DFT results

gas-phase reaction Ti(NMe2)(OMe)3 → Ti(OMe)3 + NMe2
functional: ωB97M-V//PBE0-D3(BJ)
remark: not checked against measurements; unsure, as CCSD(T) disagrees
ΔG_rxn at 700 K and 1 bar: 137 kJ mol⁻¹